Simulation summary

C-doped Al27Ga3In6N36
functional: HSE06 level and multiphonon plus radiative capture, with detailed balance
T_peak (DLTS): 741 K